With HSE06 ΔSCF on r2SCAN+rVV10 geometries, we obtain for a surface O atom (bonded to Hf, and to Hf of the adsorbate; level with the adsorbate-free surface's top heavy atom) beside the adsorbed product of the step O-Hf(NMe2)3* + H2O → O-Hf(NMe2)2(OH)* + HNMe2 (earlier: Hf(NMe2)4 binds at O-H and loses NMe2 as HNMe2) on amorphous HfO2 surface at a coverage of 6.7 OH per nm² (coverage 0.84 × 10¹⁴ cm⁻²) (remark: its lab check passed, but had no case like this; one small patch, and a learned potential made the glass; the product may have lower forms) an EB(O 1s) (adsorbate-free surface E_vac = 0, calibrated to one experimental line) of 534.44 eV and a XPS chemical shift of O 1s from the substrate component of 0.09 eV.